compound & system & method & q_TS(Zr) of the reacting atom (Bader) [e] & q_TS(F) of the reacting atom (Bader) [e] & q_TS(Si) of the reacting atom (Bader) [e] & q_TS(Cl) of the reacting atom (Bader) [e] \\
\hline
β-ZrF4(100) with one extra ZrF4 unit & ligand transfer F* + SiCl3(CH3) → Cl* + SiFCl2(CH3), which hands Cl to the added Zr atom (originally bonded to 6 F), 1.54 nm² supercell & r2SCAN+rVV10 & 2.83 & -0.82 & 2.98 & -0.65 \\